According to r2SCAN, intrinsic part, bands filled at 300 K, Ir<sub>3</sub>MgRu<sub>2</sub> [Pmn2<sub>1</sub>] has a collinear spin Hall conductivity from r2SCAN with spins parallel to the spin current of 135 ħ/e S/cm and a spin-Hall conductivity (SHC) at the r²SCAN level of -12 ħ/e S/cm. At the HSE06 level, Cu2Ge2Te3 [R-3m] shows a total magnetic moment per atom of 0.0 μ_B/atom. According to G₀W₀@r2SCAN, BFO [Pbca] has a calculated direct bandgap E<sub>g</sub>,dir (G0W0 with SOC) of 13.41 eV and a calculated minimum direct gap minus fundamental gap from G0W0 with spin-orbit coupling of 0.00 eV. According to HSEsol, AgIn<sub>3</sub>Sb<sub>2</sub>Te<sub>2</sub> [P-4m2] has a total magnetic moment per atom of 0.0 μ_B/atom. According to r²SCAN, Cu<sub>3</sub>NiS<sub>5</sub>Si [P1] has an average volume per atom of 17 Å3/atom. At the HSE06 level, orthorhombic AsCdRbTe3 [Pmn21] shows a calculated minimum direct band gap of 2.05 eV. At the r2SCAN with the gap of HSE06, with independent particles level, InGaN2 [Pna21] shows an extinction coefficient κ of the film at a wavelength of 193 nm of 1.15 and a n<sub>film</sub>(193 nm) of 2.50. According to r²SCAN, AlO<sub>6</sub>SbSn(11-20) surface [P312] has a surface energy σ of 1.6 J m-2. According to r²SCAN, P<sub>2</sub>Pd<sub>2</sub>Rb [P4/mmm] has a √⟨v_F²⟩ of 4.20 10⁵ m/s, an ω<sub>p</sub>,a of 4.75 eV, a plasma frequency for light polarized along b of 4.75 eV, a c-axis plasma frequency of 1.16 eV and a ratio of the second-smallest to the smallest plasma frequency of 4.1. According to r²SCAN, C49 HfSi2 [Cmcm] has a spin polarization of the current (negative for minority spin) of 0.00 %, a minimum directional plasma frequency of 2.66 eV, a plasma frequency maximized over polarization directions of 4.67 eV, a resistivity scaling figure of merit ρ<sub>0</sub> × λ of 22.7 10⁻¹⁶ Ω m², a ρλ figure of merit along the optimum axis of 16.6 10⁻¹⁶ Ω m² and a ρ × λ (worst-case axis) of 40.5 10⁻¹⁶ Ω m². According to r²SCAN, C<sub>2</sub>Ga<sub>5</sub>GeTa<sub>10</sub>(001) surface [Pmma] has a surface energy σ of 2.4 J m-2. At the r2SCAN+rVV10 level, Hf3Bi [P42/n] shows a ΔH<sub>f</sub> of -0.1 eV per atom.